First-principles data

At the HSE06 ΔSCF on r2SCAN+rVV10 geometries level, a surface Ga atom (bonded to 4 O, and to N of the adsorbate; 0.9 Å below the adsorbate-free surface's top heavy atom; one of 2 alike) beside intact adsorbed Sn(NMe2)4 on OH-terminated amorphous InGaZnO4 (6.9 OH nm⁻²) (coverage 0.86 per nm²) (remark: its lab check passed, but had no case like this; one small patch, and a learned potential made the glass; the surface is metastable, as it has a lower form; at best metastable, as a reacted form is lower) shows a Ga 2p3/2 binding energy shift relative to the substrate peak of 0.34 eV.